[PBEsol] La₂Ta₂O₇Cl₂ in P4₂/m: shear modulus = 38 GPa, Young's modulus = 98 GPa
[r2SCAN] (0001)-oriented Sc₃Zr₂Sn₃ surface in P6₃/mcm (remark: on (0001), next to Zr): barrier to splitting gaseous CH4 in r2SCAN = 0.42 eV, barrier to splitting adsorbed CH4 in r2SCAN = 0.67 eV, transition-state energy for splitting CH4 in r2SCAN = 0.42 eV